Calculated properties

monoclinic HfO₂ (No. 14), Moᵢ, net spin moment: 0 μB for charge 0, 1 μB for charge -1, metastable defect configuration for charge 0; r2SCAN (remark: a lower electronic state was found; the host also self-traps holes; from an extrapolated curve; such barriers missed their lab check, and real ones can be far lower); Marcus capture barrier (hole capture at charge -1) 1.75 eV